{"formula": "orthorhombic perovskite calcium titanium trioxide", "case": "sulfur on the oxygen site (S_O) (5-fold site), substitution level 1/24", "measured": "undoped CaTiO3 (Pnma): band gap 3.6 eV (approximate)", "xc": "HLE16", "calculated widest band gap in the vicinity of the Fermi level [eV]": 2.094, "calculated energy gap between occupied and unoccupied states [eV]": 2.094}
{"formula": "Mg4Pt2PdAu", "sg": "R-3m", "case": "Ga substituting for Pt, 1 in 8", "xc": "r2SCAN-L", "remark": "doubtful: it includes the strain energy of another functional's geometry", "substitution energy [eV]": 1.40}
{"formula": "hexagonal Hf₃N", "sg": "P6₃22", "xc": "SCAN", "electronic density of states near the Fermi level (within about 0.4 eV) [states/eV per atom]": 0.491}
{"formula": "monoclinic Mg₈O₂AsS₅", "sg": "Cm", "case": "dopants far apart", "xc": "PBEsol", "total spin magnetic moment of the cell [μB]": 2, "maximum atom-resolved spin moment [μB]": 0.430, "E_int of the pair (< 0 for attraction) [eV]": 0.057}
{"formula": "rhombohedral VBaS₂O₈", "sg": "R3̄", "case": "tungsten on the vanadium site (W_V), substitution level 1/4", "xc": "PBEsol", "substitution energy [eV]": 5.43}
{"formula": "WCo2Ni", "sg": "I4/mmm", "case": "(100) surface, 3.6 Å film", "xc": "EAM (force field)", "surface energy γ [J/m²]": 2.23}
{"formula": "tetragonal V₂ZrCaO₈(100)", "sg": "I4̄m2", "case": "slab thickness = 3.5 Å", "xc": "HSE06", "E_vac − E_VBM [eV]": 8.16}
{"formula": "AlB2-type scandium diboride", "case": "gallium on the scandium site (Ga_Sc), doped with 25% gallium", "xc": "PBEsol", "electronic density of states near the Fermi level (within about 0.4 eV) [states/eV per atom]": 0.303}
{"formula": "hexagonal HfN (hafnium(III) nitride)", "sg": "P6₃/mmc", "case": "selenium on the nitrogen site (Se_N), substitution level 1/24", "xc": "r2SCAN", "lattice constant a [angstrom]": 3.169, "length of lattice vector c [angstrom]": 5.498, "average nearest-neighbor distance at the 6-coordinate dopant site [angstrom]": 2.491, "atomic volume change ΔΩ/Ω0 [%]": 2.906}
{"formula": "cubic InAg₂Y(110)", "sg": "Fm3̄m", "case": "slab thickness = 9.7 Å", "xc": "MS-PBEl", "remark": "doubtful: it includes the strain energy of another functional's geometry", "surface energy γ [J/m²]": 1.04}
{"formula": "monoclinic CdZnSb₂Te₄Cl₂", "sg": "C2/m", "xc": "HSE06", "average distance from Cd to its 6 nearest neighbors [angstrom]": 2.995, "average distance from Zn to its 6 nearest neighbors [angstrom]": 2.675}
{"formula": "tetragonal NiPd₃", "sg": "P4/mmm", "case": "neutral palladium vacancy (V_Pd) (next to 12 Pd), supercell of 32 atoms", "xc": "r2SCAN", "average nearest-neighbor outward relaxation at the defect site [angstrom]": -0.034, "max. displacement of host atoms [angstrom]": 0.037}
{"formula": "tetragonal OsCs₂O₂Cl₄(100)", "sg": "I4/mmm", "case": "slab thickness = 3.6 Å", "xc": "HSE06", "mean NN distance [angstrom]": 2.397, "extent of the slab's atomic coordinates along the surface normal [angstrom]": 3.400, "shortest interatomic distance [angstrom]": 1.721}
{"formula": "orthorhombic Hg₃STe₂(010)", "sg": "Imm2", "case": "slab thickness = 13.4 Å", "xc": "HSEsol", "E_vac − E_VBM [eV]": 5.33}
{"formula": "orthorhombic In₅Hf₆Sb", "sg": "Cmmm", "case": "zinc on the indium site (Zn_In) (site 2 of 3), substitution level 1/15", "xc": "HSE06", "electronic density of states near the Fermi level (within about 0.4 eV) [states/eV per atom]": 0.479}
{"formula": "rhombohedral Pb₇S₆Te", "sg": "R3̄m", "case": "bismuth on the lead site (Bi_Pb) (site 1 of 4), doped with 4.76% bismuth", "xc": "r2SCAN", "remark": "doubtful", "length of lattice vector c [angstrom]": 73.41}